Simulation summary

## ScNiAl2 [Cmcm]
r2SCAN results
volume: 15.8 Å³/atom